First-principles data

We ran GFN1-xTB (tight binding) on w-BN in P63mc (-2.25% biaxial strain in the (0001) plane, other dimensions held) and found that its total energy per atom referenced to zero strain is 21.21 meV per atom and its average in-plane normal stress (+ tensile, − compressive) is -26.91 GPa.